Computed values

Formula & System & Functional & Remark & C 1s binding energy shift relative to C bonded to 2 O and C in gas-phase AcOH [eV] \\
\hline
clean monoclinic ZrO$_{2}$($\bar{1}$11) surface & C atom (in C2H3O2; bonded to 2 O and C) of reacted acetic acid (split into C2H3O2 (on Zr) and H (on O)), coverage 0.75 per nm² & PBEsol ΔSCF on r2SCAN+rVV10 geometries & not checked against measurements; other products may be lower; less sure, as electrons probably drifted into a level that the hole pulls down & -1.42 \\